Computed values

oxidation of SiH$_3$-H at the Si-H bond by aqueous H$_2$O$_2$ in the presence of HCl, 3 further explicit waters, etchant at 1 mol/L, its parts already together, one-step oxidation / ωB97M-V/SMD//B3LYP-D4 (remark: this method missed its lab check) / gas-phase electronic energy component of the Gibbs free energy of activation at 25 °C: 147.9 kJ mol⁻¹ / continuum solvation contribution to the Gibbs energy of activation at 25 °C: -42.6 kJ mol⁻¹ / zero-point correction to the Gibbs free energy barrier at 25 °C: 1.6 kJ mol⁻¹ / thermal enthalpy contribution to the Gibbs free energy of activation at 25 °C: -1.4 kJ mol⁻¹ / −TΔS‡ at 25 °C: 42.2 kJ mol⁻¹
(101) face of alpha-cristobalite SiO$_2$ carrying 4.9 hydroxyls per square nanometre as single silanols, N atom (in C10H26MoN3O; bonded to H, C and Mo) of the adsorbed product of the step O-Mo(NtBu)2(NMe2)* + H2O → O-Mo(NtBu)(NHtBu)(NMe2)(OH)* (earlier: Mo(NtBu)2(NMe2)2 binds at O-H and loses NMe2 as HNMe2), coverage 0.61 per nm² / r2SCAN ΔSCF on r2SCAN+rVV10 geometries (remark: not checked against measurements; the product may have lower forms) / core-level N 1s binding-energy shift (relative to N bonded to C and Mo in gaseous Mo(NtBu)2(NMe2)2): 1.67 eV / initial-state part of the N 1s shift (relative to N bonded to C and Mo in gaseous Mo(NtBu)2(NMe2)2): 1.72 eV / final-state (screening) part of the N 1s shift (relative to N bonded to C and Mo in gaseous Mo(NtBu)2(NMe2)2): -0.05 eV
the gas-phase ligand exchange Zr(C2H5)F3 + Zn(C2H5)2 → Zr(C2H5)2F2 + Zn(C2H5)F / collision-limit rate theory on PW6B95-D3(BJ)//ωB97X-D3(BJ) (remark: not checked against measurements; no saddle was found, and the real rate may be far lower) / log10 k$_∞$ at 100 °C (upper limit, k$_∞$ in cm³ molecule⁻¹ s⁻¹): -25.0 / log10 k$_∞$ at 200 °C (upper limit, k$_∞$ in cm³ molecule⁻¹ s⁻¹): -21.7 / log10 k$_∞$ at 300 °C (upper limit, k$_∞$ in cm³ molecule⁻¹ s⁻¹): -19.5 / log10 k$_∞$ at 400 °C (upper limit, k$_∞$ in cm³ molecule⁻¹ s⁻¹): -18.0
the aqueous cleavage of the Si-O bond of Si(OH)F2-OH by F⁻ with NH4⁺, 3 further explicit waters, etchant at 1 mol/L, its parts already together, associative path / r2SCAN-D4/SMD//B3LYP-D4 (remark: this method missed its lab check) / Δ‡G at 25 °C (greatest increase from the reactants or any preceding local minimum): 45.6 kJ mol⁻¹ / log10 of the reaction rate per bond in 1/s from the Eyring equation at 25 °C with the preassociated etchant complex at 1 M: 4.8
GaN (P63mc), recoiling N atom, wurtzite structure, bonded to 4 Ga, 192-atom cell at 0 K, kicked about 3° off [000-1], 3° from pointing at a bonded neighbour, on a line that passes 0.1 Å from the Ga atom 1.9 Å ahead / r2SCAN molecular dynamics / highest kinetic energy reached by any atom except the primary knock-on atom after a recoil of 35.7 eV: 15.6 eV / highest kinetic energy reached by any atom except the primary knock-on atom after a recoil of 42.8 eV: 19.2 eV / highest kinetic energy reached by any atom except the primary knock-on atom after a recoil of 51.4 eV: 23.6 eV / highest kinetic energy reached by any atom except the primary knock-on atom after a recoil of 61.6 eV: 29.0 eV
reaction of adsorbed MoBr$_4$ with adsorbed SiI$_3$ to adsorbed MoBr$_3$ and adsorbed SiBrI$_3$ on Si-terminated hexagonal MoSi$_2$(10$\bar{1}$1) / harmonic transition-state theory on r2SCAN+rVV10//rev-vdW-DF2 (remark: the same calculation in rev-vdW-DF2 missed its lab check on barriers; the surface itself rearranges; close to its periodic image, so may depend on the cell's size; the path's real top is probably higher; only an estimate, as no saddle converged; further bonds break past the saddle) / log10 of the reverse reaction rate per site in s⁻¹ at unit coverages and 300 °C: 12.5
amorphous In-Ga-Zn oxide (In:Ga:Zn = 1:1:4), O atom (bonded to 2 In and 1 Zn; to 2 In and 2 Zn without the defect; 2.67 Å from the defect) at an O vacancy holding two H (charge +2; as one H on metal and a hydroxyl; the missing O was bonded to 1 In, 1 Ga and 2 Zn; nearest metals Ga at 1.9 Å, Zn at 2.0 Å, In at 2.6 Å, Ga at 3.3 Å and Zn at 3.5 Å) / r2SCAN (remark: such values missed their lab check; a learned potential made the glass; the structure isn't a minimum in HSE06) / C_Q(¹⁷O): 5.29 MHz / EFG tensor asymmetry: 0.74
Zn2SnO4 (P4122) with W on 6.25% of the Zn sites (1.5×10²¹ cm⁻³), periodic array of neutral dopants, site beside 6 O, at the undoped r2SCAN lattice, site symmetry 2, no spin-orbit coupling / r2SCAN (remark: not checked against measurements) / zone-folding-corrected Fermi velocity ratio v$_F$(doped)/v$_F$(undoped band): 0.96 / Fermi-surface spectral weight of the unfolded band: 95 % / fraction of the band's weight on tungsten at the Fermi surface: 3.6 % / pre-doping band weight on the replaced atom at E$_F$: 1.1 %
monoclinic HfO$_2$(001) hydroxylated to 7.6 bridged OH groups/nm², N atom (in C4H12HfN2; bonded to 2 C and Hf, and to Hf of the surface) of the adsorbed product of the step O-H* + O-Hf(NMe2)3* → (O)2Hf(NMe2)2* + HNMe2 (earlier: Hf(NMe2)4 binds at O-H and loses NMe2 as HNMe2), coverage 0.95 per nm² / HSE06 ΔSCF on r2SCAN+rVV10 geometries (remark: its lab check passed, but had no case like this; the product may have lower forms) / N 1s core ionization energy (relative to the vacuum level of the surface with no adsorbate, calibrated using one experimental peak): 403.14 eV
rhombohedral LaAlO$_3$, Pd$_{\mathrm{i}}$ / r2SCAN with HSE06 band edges (remark: a lower state may be missing) / zero-phonon line for hole capture in charge state +1: 2.81 eV / relaxation energy for hole capture in charge state +1: 1.09 eV / mean phonon energy of the q → q + 1 hole-capture transition with q = +1: 67 meV / lower limit of the Huang-Rhys parameter for hole capture at q = +1: 16.1 / classical energy barrier for hole capture by multiphonon emission at charge +1: 0.68 eV / photoluminescence linewidth at 300 K for recombination of a valence-band hole with the defect in charge state +1: 0.69 eV
interstitial Sn atom in a-SiO$_2$ with an OH:Si ratio of 1:6, charge +1, Fermi level at mid-gap, mean over cells' lowest sites / r2SCAN+rVV10 on r2SCAN geometries (remark: not checked against measurements; the glass is a bond-switching model) / solution energy referenced to bulk Sn: 1.54 eV / solution energy relative to a free Sn atom: -1.85 eV
fluorinated m-HfO$_2$($\bar{1}$11) with 18.3 F/nm², reaction Hf* + 4 F* + 4 Si(CH3)3(OCH3)(g) → Hf vacancy + Hf(OCH3)4(g) + 4 SiF(CH3)3(g) at a top Hf atom (originally bonded to 6 F; already out on the surface, 6.3 Å from its lattice site), in a rebuilt form of the surface, 1.31 nm² cell / r2SCAN+rVV10 (remark: this method missed its lab check on which materials etch; the surface has many rebuilt forms, and lower ones may exist; the surface is metastable, as it has a lower form) / energy change of the overall reaction per etched atom: 2.29 eV
reaction Ru(PhEt)(chd)* → Ru(cyclo[CH2CHCHCHCHCH])(PhEt)* + H* on Ru(10-15) precovered with 5.9 NH per nm², 1.69 nm² cell, PhEt: ethylbenzene, chd: 1,3-cyclohexadiene / harmonic transition-state theory on optB88-vdW//rev-vdW-DF2 (remark: the same calculation in rev-vdW-DF2 missed its lab check on clean surfaces' barriers; a bond is so stretched that an adsorbate may be little more than its pieces; the layer rearranges into a higher form than its reference, and a lower one may exist; an adsorbate's ring lies on the surface, and has nearly left its metal; it may split as it lands; the barrier may be far too high, as the path may not begin at the reactant's lowest pose; the search may have missed a lower arrangement of the layer; the barrier may be too low, as DFT didn't follow the whole path; may be too fast, as any rise to the separated fragments isn't counted) / log10 of the forward rate constant in s⁻¹ at 200 °C: 5.6 / log10 of the forward rate constant in s⁻¹ at 300 °C: 6.8 / log10 of the forward rate constant in s⁻¹ at 400 °C: 7.7
wurtzite CdSe (P63mc), interstitial Fe, with the pure elements as reservoirs / r2SCAN+rVV10 with HSE06 band edges (remark: a lower state may be missing; not checked against measurements) / formation energy for E$_F$ in the middle of the band gap: 1.37 eV / thermodynamically stable charge state at E$_F$ = E$_{VBM}$ + E$_g$/2: 2 e
SiO2 on 4H-SiC(11-20), C atom (bonded to 3 Si at 1.77 to 1.78 Å; 2.1 Å from the defect's centre; 5.1 Å into the 4H-SiC from the interface) at a Si vacancy (charge -3; spin moment 1 μB; 6.8 Å into the 4H-SiC from the interface) in a stack / r2SCAN ΔSCF on HSE06 geometries (remark: atoms' shifts narrowly missed their lab check; one small model of the interface; the mean of any spin-split line) / C 1s XPS chemical shift from the mean binding energy in the defect-free 4H-SiC interior: -3.09 eV
homogeneous gas reaction MoCl$_5$ + SiHCl → Mo(SiHCl$_2$)Cl$_4$ (bond insertion) / ωB97X-D3(BJ) / first reactant's reacting Mo–Cl bond length: 2.28 Å / Mayer bond order (MBO) of the reactive Mo–Cl bond in the first reactant: 1.13 / first reactant's Hirshfeld charge on molybdenum: 0.65 e